{"formula": "InS", "case": "sheet, two layers, turned 180°, S over S", "xc": "HSE06 hybrid DFT", "E_vac − E_VBM [eV]": 6.71}
{"formula": "tetragonal LaScAl₂O₆", "sg": "No. 123", "case": "2:2 superlattice", "xc": "r2SCAN meta-GGA", "density ρ [g/cm^3]": 5.468, "average nearest-neighbor distance [Å]": 1.988, "a-axis lattice constant [Å]": 3.701, "c-axis length [Å]": 14.80, "average distance from La to its 12 nearest neighbors [Å]": 2.655, "average distance from Sc to its 12 nearest neighbors [Å]": 2.580}
{"formula": "monoclinic PdNiGeSi", "sg": "No. 6", "xc": "DFT (PBEsol)", "DOS within ~0.4 eV of E_F [states/eV per atom]": 0.279}
{"formula": "monoclinic Zr₂TaNbC₂N₂", "sg": "No. 6", "case": "1:1 superlattice", "xc": "PET-OMat-S (machine-learned potential)", "volume per atom [A^3/atom]": 11.8}